Computed values

In experiments on TiAl (P4/mmm), the shear modulus is 61.6 GPa (single crystal, unrelaxed, resolved on {111}<11-2> slip system, from measured elastic constants) and the Young's modulus is 176 GPa (polycrystal, 298 K, stoichiometric binary). In experiments on TiAl (γ, P4/mmm), the bulk modulus is 111 GPa. According to DFT-r2SCAN, TiAl (space group C2/m) has a bulk modulus of 116 GPa, a shear modulus of 72 GPa and a Young's modulus of 178 GPa.